Computed values

We ran RPBE on rescaled rev-vdW-DF2 geometries on a layer of atomic H on the Mo(110) surface (14.3 H atoms/nm²) (remark: the same calculation in rev-vdW-DF2 missed its lab check on pure metals) and found that its mean adsorption energy per H atom (H taken from gaseous ½ H2, negative if exothermic) is -0.57 eV.

We ran RPBE on rescaled rev-vdW-DF2 geometries on a layer of atomic H on the Al/Sc-terminated Al3Sc(111) surface (10.3 H atoms/nm²) (remark: the same calculation in rev-vdW-DF2 missed its lab check on pure metals) and found that its mean adsorption energy per H atom (H taken from gaseous ½ H2, negative if exothermic) is -0.12 eV.